| Formula | Case | Theory | min. C-Mo interatomic distance, d_min [Å] | net atomic charge of the C solute from Bader analysis [e] | Voronoi cell volume of the C solute [Å3] |
|---|---|---|---|---|---|
| interstitial C solute at the Σ33 (-2 -13 5)/(-3 -3 2) asymmetric grain boundary of bcc Mo, θ = 33.6° | number 1 of 76 candidate sites, most stable first, ranked by a machine-learned force field, solute areal density 0.72 nm⁻² | DFT-r2SCAN | 2.19 | -1.51 | 10.5 |